Calculated properties

According to r2SCAN+rVV10, polar orthorhombic (Pca21) ZrO₂ with Al on 6.25% of the cation sites and compensating vacancies on 1.56% of the O sites, with the dopants filling adjacent cation planes in turn, normal to the polar phase's b axis (no applied stress or strain, modeled with a Zr₃₀Al₂O₆₃ cell) has an effective coordination number of Al of 5.2, an average first-shell bond length of Al of 1.909 angstrom, an effective coordination number of Zr of 6.5, an average first-shell bond length of Zr of 2.135 angstrom, an effective coordination number of O of 3.2 and an average first-shell bond length of O of 2.118 angstrom. According to r2SCAN+rVV10, wurtzite AlN with B on 8.33% of the cation sites, with the dopants filling whole columns along c (stress-free, Al44B4N48 cell) has an effective coordination number of Al of 4.0, an average first-shell bond length of Al of 1.884 angstrom, an effective coordination number of B of 4.0, an average first-shell bond length of B of 1.648 angstrom, an effective coordination number of N of 3.8 and an average first-shell bond length of N of 1.849 angstrom. At the r2SCAN+rVV10 level, wurtzite Al₀.₇₅Sc₀.₂₅N:Zn (6.25% of cation sites) with compensating N vacancies (2.08% of N sites) (fully relaxed Al₃₃Sc₁₂Zn₃N₄₇ supercell, one special quasi-random structure) shows an effective coordination number of Al of 3.9, an average first-shell bond length of Al of 1.897 angstrom, an effective coordination number of Sc of 4.0, an average first-shell bond length of Sc of 2.075 angstrom, an effective coordination number of Zn of 3.3 and an average first-shell bond length of Zn of 1.987 angstrom. According to r2SCAN+rVV10, La-doped wurtzite Al₀.₆₇Sc₀.₃₃N with La on 8.33% of cation sites ((0001) film, biaxial strain ε = -2%, one quasi-random cation arrangement in an Al₂₈Sc₁₆La₄N₄₈ cell) has an effective coordination number of Al of 4.0, an average first-shell bond length of Al of 1.904 angstrom, an effective coordination number of Sc of 4.0, an average first-shell bond length of Sc of 2.079 angstrom, an effective coordination number of La of 4.0 and an average first-shell bond length of La of 2.322 angstrom. At the r2SCAN+rVV10 level, strontium and zirconium co-doped zinc blende AlN, 16.7 at.% Sr and 16.7 at.% Zr on the cation sublattice (fully relaxed Al₃₂Sr₈Zr₈N₄₈ supercell, one special quasi-random structure) shows an effective coordination number of Al of 3.9, an average first-shell bond length of Al of 1.916 angstrom, an effective coordination number of Zr of 4.0, an average first-shell bond length of Zr of 2.081 angstrom, an effective coordination number of Sr of 4.0 and an average first-shell bond length of Sr of 2.423 angstrom. According to r2SCAN+rVV10, B-doped wurtzite Al₀.₆₇Sc₀.₃₃N with B on 16.7% of cation sites ((0001) film, biaxial strain ε = 0%, one quasi-random cation arrangement in an Al₂₄Sc₁₆B₈N₄₈ cell) has an effective coordination number of Al of 4.0, an average first-shell bond length of Al of 1.898 angstrom, an effective coordination number of Sc of 4.1, an average first-shell bond length of Sc of 2.094 angstrom, an effective coordination number of B of 3.1 and an average first-shell bond length of B of 1.538 angstrom. According to r2SCAN+rVV10, layered hexagonal (held flat) AlN with Gd on 16.7% of the cation sites (clamped to the wurtzite phase's (0001) plane at -2% biaxial strain, one quasi-random Al40Gd8N48 cell) has an effective coordination number of Al of 3.4, an average first-shell bond length of Al of 1.825 angstrom, an effective coordination number of Gd of 3.8, an average first-shell bond length of Gd of 2.214 angstrom, an effective coordination number of N of 3.0 and an average first-shell bond length of N of 1.833 angstrom. At the r2SCAN+rVV10 level, wurtzite Al₀.₇₅Sc₀.₂₅N:Mg (12.5% of cation sites) with compensating N vacancies (4.17% of N sites) (fully relaxed Al₃₀Sc₁₂Mg₆N₄₆ supercell, one special quasi-random structure) shows an effective coordination number of Al of 3.9, an average first-shell bond length of Al of 1.894 angstrom, an effective coordination number of Mg of 3.6, an average first-shell bond length of Mg of 2.044 angstrom, an effective coordination number of Sc of 3.8 and an average first-shell bond length of Sc of 2.078 angstrom. According to r2SCAN+rVV10, calcium- and hafnium-codoped wurtzite AlN, with 16.7% and 16.7% of cation sites occupied, respectively ((0001) film, biaxial strain ε = +1%, one quasi-random cation arrangement in an Al₃₂Ca₈Hf₈N₄₈ cell) has an effective coordination number of Al of 3.9, an average first-shell bond length of Al of 1.917 angstrom, an effective coordination number of Ca of 4.1, an average first-shell bond length of Ca of 2.291 angstrom, an effective coordination number of Hf of 4.0 and an average first-shell bond length of Hf of 2.054 angstrom. At the r2SCAN+rVV10 level, tetragonal (P42/nmc) ZrO2 with Al on 3.12% of the cation sites and Ta on 3.12% of the cation sites (stress-free, one quasi-random Zr30AlTaO64 cell) shows an effective coordination number of Al of 4.0, an average first-shell bond length of Al of 1.833 angstrom, an effective coordination number of Zr of 6.5, an average first-shell bond length of Zr of 2.147 angstrom, an effective coordination number of Ta of 5.2 and an average first-shell bond length of Ta of 1.980 angstrom. At the r2SCAN+rVV10 level, wurtzite AlN with Y on 8.33% of the cation sites ((0001) film at +1% biaxial strain, one quasi-random Al44Y4N48 cell) shows an effective coordination number of Al of 4.0, an average first-shell bond length of Al of 1.908 angstrom, an effective coordination number of Y of 4.1, an average first-shell bond length of Y of 2.204 angstrom, an effective coordination number of N of 3.8 and an average first-shell bond length of N of 1.915 angstrom. According to r2SCAN+rVV10, vacancy-compensated Al-doped Pca2₁ HfO₂, Al on 6.25% of cation sites and vacancies on 1.56% of O sites ((111) film, biaxial strain ε = -1%, one quasi-random cation arrangement in a Hf₃₀Al₂O₆₃ cell) has an effective coordination number of Al of 5.0, an average first-shell bond length of Al of 1.895 angstrom, an effective coordination number of Hf of 6.6, an average first-shell bond length of Hf of 2.117 angstrom, an effective coordination number of O of 3.3 and an average first-shell bond length of O of 2.101 angstrom.